{"formula": "pristine Ni(111)", "case": "surface Ni atom (bonded to 9 Ni, and to C of the adsorbate; 0.1 Å above the adsorbate-free surface's top heavy atom; one of 4 alike) beside the adsorbed product of the step CoCp(CO)2 → Co(C5H5)(CO)* + CO*, adsorption density 1.20 nm⁻²", "xc": "RPBE ΔSCF on r²SCAN+rVV10 geometries", "remark": "its lab check passed, but had no case like this; its calibration, in a metal, may not carry over; the product may have lower forms; about the mean of a spin-split line", "Ni 2p3/2 core-level binding energy (CLBE, Fermi-level reference, aligned to one measured peak) [eV]": 852.12}
{"formula": "clean NiAl(110) surface", "case": "surface Ni atom (bonded to 6 Al and 4 Ni, and to Nb of the adsorbate; 0.2 Å below the adsorbate-free surface's top heavy atom) beside intact adsorbed NbCl5, adsorption density 1.08 nm⁻²", "xc": "RPBE ΔSCF on r²SCAN+rVV10 geometries", "remark": "its lab check passed, but had no case like this", "Ni 2p3/2 core-level binding energy (CLBE, Fermi-level reference, aligned to one measured peak) [eV]": 853.19, "ΔE_B(Ni 2p3/2) relative to the substrate line [eV]": 0.32}
{"formula": "hydrogen-passivated Si(100)-2×1 surface with a single H on every dimer atom", "case": "Ni atom (in C5H7NiO2; bonded to 2 O, and to 2 Si of the surface) of the adsorbed product of the step Si-H* + Ni(acac)2 → Si-Ni(acac)* + Hacac, adsorption density 0.85 nm⁻²", "xc": "PBEsol ΔSCF on r²SCAN+rVV10 geometries", "remark": "its lab check passed, but had no case like this; its calibration, in a metal, may not carry over; the product may have lower forms; less sure for a transition metal in a compound", "Ni 2p3/2 core-level binding energy (CLBE, from the surface's pre-adsorption vacuum level, aligned to one measured peak) [eV]": 857.04}
{"formula": "pristine Ru(0001)", "case": "Ni atom (bonded to 4 C, and to 3 Ru of the surface) of intact adsorbed NiCp2, adsorption density 0.99 nm⁻²", "xc": "PBEsol ΔSCF on r²SCAN+rVV10 geometries", "remark": "its lab check passed, but had no case like this; partly dissociated, with a bond stretched by over 18%; its calibration, in a metal, may not carry over; less sure for a transition metal in a compound", "Ni 2p3/2 core-level binding energy (CLBE, Fermi-level reference, aligned to one measured peak) [eV]": 852.57}